With vdW-DF2, we obtain for an isolated sheet of SiP [R-3m] (layer count 3) an electron affinity of 4.3 eV. With MACE-MPA-0 (machine-learned potential), we obtain for Pb substituting for In (site 1 of 2) in Mg12AuIn3 [P4/mmm] (1 in 6) a substitution energy of 0.1 eV. With DFT (PBEsol), we obtain for Ga_Ni in NiTl2OsO6 (nickel thallium osmium oxide) [Fm-3m] (substitution level 1/4) (remark: not the ground state) a substitution energy of -2.6 eV. With WC, we obtain for V_Li⁰ (site 3 of 3) in Li3CuCl4 (lithium copper chloride) [R3m] (32-atom supercell, referenced to the pure elements) (remark: doubtful: it includes the strain energy of another functional's geometry) a formation energy of 3.3 eV. Calculations on V_Y⁰ in YPd5Ga intermetallic [P4/mmm] (28-atom supercell, referenced to the pure elements) with optB88-vdW (remark: doubtful: it includes the strain energy of another functional's geometry) yield a formation energy of 5.2 eV. Calculations on the (11-20) surface of Mg2YCu2Ge2 [R-3m] (6.3 Å film) with MACE-MPA-0 (machine-learned potential) (remark: doubtful: the cells may differ in a second way, such as a distortion that only some of them made, so their differences needn't come from the stated change) yield a surface energy of 1.0 J/m2. With DFT (PBEsol), we obtain for the (110) face of HfFePtAl intermetallic [F-43m] (8.7-Å-thick slab) a density of states within about 0.2 eV of the Fermi level of 0.750 states/eV per atom, a spin polarisation near the Fermi level of -13.50 % and a largest spin moment on one atom of 1.619 μB. Calculations on Ba2LuInSe5 (barium lutetium indium selenide) [P21] with HSE06 hybrid DFT yield a theoretical widest gap near the Fermi level of 2.147 eV and a theoretical gap between filled and empty levels of 2.147 eV. Calculations on the (311) face of USi3 (uranium silicide) [Pm-3m] (12.0-Å-thick slab) with r²SCAN+rVV10 yield a work function of 4.1 eV. Calculations on the (100) face of AgCuZn2 intermetallic [I-4m2] (3.7-Å-thick slab) with r2SCAN meta-GGA (remark: doubtful) yield a density of states within about 0.2 eV of the Fermi level of 0.439 states/eV per atom. With TASK, we obtain for the (11-20) face of Sc2SnN (scandium tin nitride) [R-3m] (9.8-Å-thick slab) a density of states within about 0.2 eV of the Fermi level of 0.397 states/eV per atom. With DFT (PBEsol), we obtain for CuAgB2Se4 [I-4] a shear modulus (Hill average) of 35.98 GPa, a Young's modulus (Hill average) of 95.55 GPa, a highest zone-centre vibration of the computed cell of 577.6 cm⁻¹, a Poisson's ratio (Hill average) of 0.328, a longitudinal speed of sound in a polycrystal of 4.845 km/s and a transverse speed of sound in a polycrystal of 2.453 km/s.